Computed values

- α-cristobalite SiO$_2$(101) with 4.9 Q3 silanols (single Si-OH) per nm², reaction O-Ti(C5H5)(NMe2)2* + O3 → O-Ti(NMe2)2(C5H5O3)* (oxidant's insertion; following O-H* + TiCp(NMe2)3 → O-Ti(C5H5)(NMe2)2* + HNMe2; the grafted Ti is bonded to one O of the surface), 1.63 nm² surface cell: r²SCAN+rVV10 (remark: not checked against measurements; an electron probably moves on adsorption; the surface has already gained unpaired spins) adsorption energy before reaction (negative if bound) -1.13 eV
- Ge(100)-(2×1) with each dimer carrying SH on one atom and H on the other, SH always on the same side of the row, reaction S-H* + Si2Cl6 → S-Si(SiCl3)Cl2* + HCl (first ligand exchange; SiCl3 = trichlorosilyl), 1.28 nm² surface cell: r²SCAN+rVV10 (remark: not checked against measurements) adsorption energy before reaction (negative if bound) -0.41 eV, energy of reaction between isolated reactants and isolated products 0.22 eV, energy of reaction from isolated reactants to isolated products, at the best site identified 0.01 eV, reaction energy ΔE, separated reactants → adsorbed products (before desorption) 0.12 eV, E$_{des}$ (product) 0.11 eV
- (NH$_2$ + H)/Si(100)-(2×1) at one pair per dimer with all NH$_2$ along the same edge of the row, reaction N-H* + SiH2(NEt2)2 → N-SiH2(NEt2)* + HNEt2 (first ligand exchange), 1.18 nm² supercell: HSE06-D3(BJ)//r²SCAN+rVV10 (remark: not checked against measurements) reactant adsorption energy (negative if bound) -0.77 eV, E(separated products) − E(separated reactants) 0.09 eV, energy of reaction ΔE$_r$ at the most favourable site studied (reactants and products both separated) -0.61 eV